First-principles data

With optB88-vdW, we obtain for Au3CuIn2 intermetallic [P3m1] a calculated E_g of 0.00 eV.
Experiment gives BP (F-43m) a formation enthalpy of -29 kcal/mol, or -0.629 eV/atom (cubic, 295 K, from violet phosphorus). With r²SCAN, we obtain for zinc-blende BP an E_form of -0.49 eV atom⁻¹.
With TASK, we obtain for GeFBr [C2/m] a calculated E_g of 4.00 eV.
Calculations on C5H2BrI2N [P21/c] with rVV10 yield an isotropic shear modulus μ (Hill approximation) of 6.65 GPa, a Hill-averaged Young's modulus of 17.45 GPa and a Hill-averaged Poisson ratio of 0.312.
Calculations on YTiNi [Pnma] with optB88-vdW yield a mean density of states in a window of roughly ±0.4 eV centred on E_F of 1.074 states/eV per atom.
Calculations on Ni3P-type Ta3Ge (+1.5% (001) biaxial strain) with PET-OMAD-S (machine-learned potential) yield a volume of 17.3 A^3/atom.
With r²SCAN, we obtain for the cobalt magnesium aluminum silicide Co6Mg3Al2Si [Immm] (1.5 GPa) a lattice parameter a of 4.043 Å, a b-axis lattice constant of 5.721 Å, a c lattice constant of 12.12 Å, a calculated density of 6.025 g/cm3, a mean nearest-neighbour distance of 2.441 Å and a shortest Mg nearest-neighbour distance of 2.454 Å.
In experiments on unstrained VO2 (monoclinic M1, P21/c), the band gap is 0.7 eV (approximate, insulating phase below 68 C). Calculations on rutile VO2 [P42/mnm] (+1.5% shear strain between [110] and [001]) with PBEsol+U yield a calculated E_g of 0.00 eV.
With GGA-PBEsol, we obtain for the hafnium gallium carbide Hf6Ga2C [P4/mmm] (remark: doubtful: two programs disagree under PBEsol) an extinction coefficient k at 589 nm of 2.688.
Calculations on MoSnS4 [Pmmn] with rev-vdW-DF2 yield an E_form of -0.47 eV atom⁻¹.
With PBEsol+SOC, we obtain for WMo2Ni [P4/mmm] a calculated E_g of 0.00 eV.
Calculations on HfVNi4 [Pmmn] with HISS yield a calculated E_g of 0.00 eV.
With HSE06+D3(BJ), we obtain for Zn2Sc2S2Se3 [P-3m1] a calculated E_g of 1.29 eV.
Calculations on the yttrium manganese gallium carbide Y2Mn2Ga2C [C2/m] with HSE yield a calculated E_g of 0.00 eV.
Calculations on the strontium magnesium platinum silicide SrMgPt2Si2 [P-3m1] with LDA yield a mean density of states in a window of roughly ±0.2 eV centred on E_F of 0.376 states/eV per atom.
With r²SCAN, we obtain for the hafnium scandium copper silicide HfScCu2Si2 [P21/m] (under biaxial strain of +2.4% in the (100) plane, other dimensions fixed) a mean nearest-neighbour distance of 2.545 Å, a shortest Cu nearest-neighbour distance of 2.413 Å and a longest Cu–X distance (X = first-shell neighbor) of 3.093 Å.